DFT results

With r²SCAN+rVV10, we obtain for Bi2SrO4 [No. 12] an electric field gradient V_zz at Sr of 5.02 ×10²¹ V/m², an electric field gradient asymmetry η at the strontium nucleus of 0.48, an absolute value of eQV_zz/h at the strontium nucleus of 37.1 MHz and a highest zero-field quadrupole resonance frequency of the Sr nuclei of 6.06 MHz.
With DFT-r2SCAN, we obtain for Zr8Rh3Cu [P4/mmm] an electric field gradient V_zz at Cu of -4.27 ×10²¹ V/m², an electric field gradient asymmetry η at the copper nucleus of 0.00, an absolute value of eQV_zz/h at the copper nucleus of 22.7 MHz and a highest zero-field quadrupole resonance frequency of the Cu nuclei of 11.4 MHz.